Calculated properties

According to optB88-vdW//rev-vdW-DF2, CO/Ni(111) (A = 0.85 nm²) (remark: not checked against measurements) has an integral adsorption energy per adsorbate at 1.2 nm⁻² (negative if bound) of -1.93 eV, an integral adsorption energy per adsorbate at 4.7 nm⁻² (negative if bound) of -1.92 eV, an integral adsorption energy per adsorbate at 7.1 nm⁻² (negative if bound) of -1.92 eV, an integral adsorption energy per adsorbate at 9.4 nm⁻² (negative if bound) of -1.91 eV, an integral adsorption energy per adsorbate at 11.8 nm⁻² (negative if bound) of -1.71 eV and an integral adsorption energy per adsorbate at 14.2 nm⁻² (negative if bound) of -1.50 eV. At the rev-vdW-DF2//r2SCAN+rVV10 level, the reaction O-H* + SiH3(NSi2H6) → O-SiH2(NSi2H6)* + H2 (first ligand exchange) on α-cristobalite SiO2(101) with 4.9 single silanols per nm² (1.63 nm² cell) (remark: not checked against measurements) shows a reactant adsorption energy (negative if bound) of -0.52 eV, a reaction energy after byproduct desorption, relative to the separated reactants of -1.39 eV and a ΔE (separated reactants → adsorbed products, before desorption) of -1.22 eV.